1. amorphous Y71Si29 oxide: r2SCAN+rVV10 (remark: a learned potential made the glass) electronic dielectric constant ε_el 3.47, static dielectric constant ε_0 14.9
2. amorphous Ca36Al33Si31 oxide: r2SCAN+rVV10 (remark: a learned potential made the glass) electronic dielectric constant ε_el 2.68, static dielectric constant ε_0 8.58
3. amorphous AsSe₄: r2SCAN+rVV10 (remark: a learned potential made the glass) electronic dielectric constant ε_el 7.90, static dielectric constant ε_0 10.6
4. amorphous Al₂₈.₃Si₆Ca₅.₆O₆₀.₁: r2SCAN+rVV10 (remark: a learned potential made the glass) electronic dielectric constant ε_el 2.72, static dielectric constant ε_0 8.56
5. amorphous As42Te39Se19: r2SCAN+rVV10 (remark: a learned potential made the glass) electronic dielectric constant ε_el 15.1, static dielectric constant ε_0 23.6
6. amorphous Zr₁₉.₇Hf₁₃.₇O₆₆.₇: r2SCAN+rVV10 (remark: a learned potential made the glass) electronic dielectric constant ε_el 4.65, static dielectric constant ε_0 22.8
7. amorphous Hf₁₅.₆Y₁₂.₄Ti₇.₄O₆₄.₆: r2SCAN+rVV10 (remark: a learned potential made the glass) electronic dielectric constant ε_el 4.44, static dielectric constant ε_0 21.8
8. amorphous La₁₇.₃Hf₁₁.₇Al₈.₇O₆₂.₃: r2SCAN+rVV10 (remark: a learned potential made the glass) electronic dielectric constant ε_el 3.91, static dielectric constant ε_0 19.4
9. amorphous Zr₂₅.₂Al₅Ta₃.₄O₆₆.₄: r2SCAN+rVV10 (remark: a learned potential made the glass) electronic dielectric constant ε_el 4.42, static dielectric constant ε_0 20.9
10. amorphous Al₁₄.₈Ta₁₃.₁Hf₅.₇O₆₆.₄: r2SCAN+rVV10 (remark: a learned potential made the glass) electronic dielectric constant ε_el 3.78, static dielectric constant ε_0 14.4
11. amorphous Hf₁₇.₇Zr₁₅.₇O₆₆.₇: r2SCAN+rVV10 (remark: a learned potential made the glass) electronic dielectric constant ε_el 4.58, static dielectric constant ε_0 22.7
12. amorphous Al₂₂.₆Zr₉.₃Ti₅.₂O₆₂.₉: r2SCAN+rVV10 (remark: a learned potential made the glass) electronic dielectric constant ε_el 3.71, static dielectric constant ε_0 14.2
13. amorphous Ti₁₉.₆Ta₉Nb₁.₉Ba₁.₆O₆₇.₉: r2SCAN+rVV10 (remark: a learned potential made the glass) electronic dielectric constant ε_el 4.90, static dielectric constant ε_0 24.7
14. amorphous Si₁₂Sr₁₁.₁Al₉.₉Zr₉.₉O₃₂N₂₅.₁: r2SCAN+rVV10 (remark: a learned potential made the glass) electronic dielectric constant ε_el 3.92, static dielectric constant ε_0 12.7
15. amorphous Al₂₀.₂Ge₁₄.₇Si₁.₈O₆₃.₃: r2SCAN+rVV10 (remark: a learned potential made the glass) electronic dielectric constant ε_el 2.93, static dielectric constant ε_0 9.06
16. amorphous Hf₁₈Si₉Zr₆.₃O₆₆.₇: r2SCAN+rVV10 (remark: a learned potential made the glass) electronic dielectric constant ε_el 3.76, static dielectric constant ε_0 15.1
17. amorphous GeAsTeSe (atomic ratio Ge:As:Te:Se = 25:17:14:44): r2SCAN+rVV10 (remark: a learned potential made the glass) electronic dielectric constant ε_el 8.77, static dielectric constant ε_0 13.7
18. amorphous Si₂₁.₃Al₆.₂P₄.₅Mg₂.₄O₆₅.₆: r2SCAN+rVV10 (remark: a learned potential made the glass) electronic dielectric constant ε_el 2.21, static dielectric constant ε_0 4.41
19. amorphous SiAsSe (atomic ratio Si:As:Se = 25:5:70): r2SCAN+rVV10 (remark: a learned potential made the glass) electronic dielectric constant ε_el 4.95, static dielectric constant ε_0 6.30
20. amorphous Ge30P10Se60: r2SCAN+rVV10 (remark: a learned potential made the glass) electronic dielectric constant ε_el 6.78, static dielectric constant ε_0 9.74
21. amorphous Ti₂₀.₂Al₉.₉Ta₄.₁O₆₅.₇: r2SCAN+rVV10 (remark: a learned potential made the glass) electronic dielectric constant ε_el 4.52, static dielectric constant ε_0 19.5
22. amorphous Ta₂₆.₁Si₂.₉O₇₁: r2SCAN+rVV10 (remark: a learned potential made the glass) electronic dielectric constant ε_el 4.07, static dielectric constant ε_0 17.3
23. amorphous Si₃₅Zr₃.₅O₃₀.₈N₃₀.₈: r2SCAN+rVV10 (remark: a learned potential made the glass) electronic dielectric constant ε_el 3.32, static dielectric constant ε_0 7.33
24. amorphous Si₁₉.₂P₅.₃Ti₅B₃.₆O₆₆.₉: r2SCAN+rVV10 (remark: a learned potential made the glass; the cells have voids) electronic dielectric constant ε_el 2.41, static dielectric constant ε_0 4.84